First-principles data

At the r²SCAN+rVV10 level, C6H6N4 (P21/c, no. 14) shows an electron occupation of the 2p subshell per carbon atom of 2.7, a DOS-weighted average of E − E_VBM over occupied C 2p states of -5.61 eV, an electron occupation of the 1s subshell per hydrogen atom of 0.6, a DOS-weighted average of E − E_VBM over occupied H 1s states of -7.73 eV, an electron occupation of the 2p subshell per nitrogen atom of 3.6 and a DOS-weighted average of E − E_VBM over occupied N 2p states of -5.24 eV.
According to r²SCAN+rVV10, C11H10Br2O3 (P21, no. 4) has an electron occupation of the 2p subshell per carbon atom of 2.7, a DOS-weighted average of E − E_VBM over occupied C 2p states of -5.01 eV, an electron occupation of the 1s subshell per hydrogen atom of 0.7, a DOS-weighted average of E − E_VBM over occupied H 1s states of -5.16 eV, an electron occupation of the 2p subshell per oxygen atom of 4.6 and a DOS-weighted average of E − E_VBM over occupied O 2p states of -3.82 eV.
At the r²SCAN level, BaSr2Zn3 (P4/mmm, no. 123) shows an electron occupation of the 5p subshell per barium atom of 6.0, a centroid of the occupied Ba 5p PDOS (EF = 0) of -14.05 eV, an electron occupation of the 3d subshell per zinc atom of 10 and a centroid of the occupied Zn 3d PDOS (EF = 0) of -7.20 eV.
At the r²SCAN level, Mn2NiZn9 (P-1, no. 2) shows an electron occupation of the 3d subshell per manganese atom of 5.8, a centroid of the occupied Mn 3d PDOS (EF = 0) of -2.99 eV, an electron occupation of the 3d subshell per nickel atom of 9.1, a centroid of the occupied Ni 3d PDOS (EF = 0) of -1.78 eV, an electron occupation of the 3d subshell per zinc atom of 10 and a centroid of the occupied Zn 3d PDOS (EF = 0) of -7.87 eV.
According to r²SCAN, La3ON2 (P-3m1, no. 164) has an electron occupation of the 2p subshell per oxygen atom of 4.8 and a centroid of the occupied O 2p PDOS (EF = 0) of -4.77 eV.
According to r²SCAN, Zn5Al (Cmmm, no. 65) has an electron occupation of the 3d subshell per zinc atom of 10, a centroid of the occupied Zn 3d PDOS (EF = 0) of -7.91 eV, an electron occupation of the 3p subshell per aluminum atom of 3.4 and a centroid of the occupied Al 3p PDOS (EF = 0) of -4.25 eV.
According to r²SCAN, Nb2CuGa (P4/mmm) has an electron occupation of the 4d subshell per niobium atom of 4.4, a centroid of the occupied Nb 4d PDOS (EF = 0) of -2.21 eV, an electron occupation of the 3d subshell per copper atom of 9.6, a centroid of the occupied Cu 3d PDOS (EF = 0) of -3.32 eV, an electron occupation of the 4s subshell per gallium atom of 1.1 and a centroid of the occupied Ga 4s PDOS (EF = 0) of -7.32 eV.
At the r²SCAN level, Zr3IrAu2Zn3 (P-62m, no. 189) shows an electron occupation of the 4d subshell per zirconium atom of 3.3, a centroid of the occupied Zr 4d PDOS (EF = 0) of -2.29 eV, an electron occupation of the 5d subshell per iridium atom of 8.2, a centroid of the occupied Ir 5d PDOS (EF = 0) of -2.86 eV, an electron occupation of the 5d subshell per gold atom of 9.5 and a centroid of the occupied Au 5d PDOS (EF = 0) of -5.54 eV.
At the r²SCAN+rVV10 level, BaPuO2(TeO3)2 (C2/m, no. 12) shows an electron occupation of the 5s subshell per tellurium atom of 1.3, a DOS-weighted average of E − E_VBM over occupied Te 5s states of -7.91 eV, an electron occupation of the 5p subshell per tellurium atom of 1.9, a DOS-weighted average of E − E_VBM over occupied Te 5p states of -3.89 eV, an electron occupation of the 2p subshell per oxygen atom of 4.8 and a DOS-weighted average of E − E_VBM over occupied O 2p states of -2.55 eV.
According to r²SCAN+U, TbCuB5O10 (Ibam, no. 72) has an electron occupation of the 2p subshell per oxygen atom of 4.9 and a DOS-weighted average of E − E_VBM over occupied O 2p states of -3.58 eV.
According to r²SCAN, Y3Co3Ru (Cmcm) has an electron occupation of the 4d subshell per yttrium atom of 2.1, a centroid of the occupied Y 4d PDOS (EF = 0) of -2.01 eV, an electron occupation of the 3d subshell per cobalt atom of 7.8, a centroid of the occupied Co 3d PDOS (EF = 0) of -2.28 eV, an electron occupation of the 4d subshell per ruthenium atom of 7.5 and a centroid of the occupied Ru 4d PDOS (EF = 0) of -2.27 eV.
At the r²SCAN+rVV10 level, Ba6Bi2IBr3 (C2/m, no. 12) shows an electron occupation of the 5p subshell per barium atom of 5.9, a centroid of the occupied Ba 5p PDOS (EF = 0) of -14.95 eV, an electron occupation of the 6s subshell per bismuth atom of 1.8, a centroid of the occupied Bi 6s PDOS (EF = 0) of -10.43 eV, an electron occupation of the 6p subshell per bismuth atom of 5.0 and a centroid of the occupied Bi 6p PDOS (EF = 0) of -1.96 eV.